Simulation summary

crystal & case & theory & remark & log10 of the lowest-barrier hop's rate per second (charge 0, H moves among the metals, at 100 °C) & log10 of the lowest-barrier hop's rate per second (charge 0, H moves among the metals, at 250 °C) & log10 of the lowest-barrier hop's rate per second (charge 0, H moves among the metals, at 400 °C) \\
\hline
O vacancy containing two H atoms in an a-InGaZnO$_4$ model cooled at 3 K/ps & site average & HISS + transition-state theory with r²SCAN prefactors & a learned potential made the glass; not checked against measurements; in r2SCAN it would probably ionise first at some sites & 1.5 & 4.9 & 6.8 \\